First-principles data

Within RPBE//rev-vdW-DF2, the reaction CHCCHCO* → CCCHCO* + H* on Ru(10-11) is found to have an activation barrier from the adsorbed reactant of 0.92 eV and an energy of the transition state relative to the gas-phase reactant of -2.67 eV. Within rev-vdW-DF2, H₂(ads) → 2 H(ads) on Mo(321) covered with 5.4 SiCl nm⁻² (surface cell area 1.11 nm²) (remark: this method missed its lab check on clean surfaces' barriers; an adsorbed state may be short-lived; it may split as it lands; the layer is metastable) is found to have an activation barrier from the adsorbed reactant of 0.16 eV. the loss of one H atom from adsorbed CH₃CHOH to the Rh(111) surface, leaving CH₃COH* and H* was studied in r²SCAN+rVV10//rev-vdW-DF2 (remark: the same calculation in rev-vdW-DF2 missed its lab check; the slab's lower magnetic state isn't used), where its activation barrier from the adsorbed reactant equals 0.31 eV.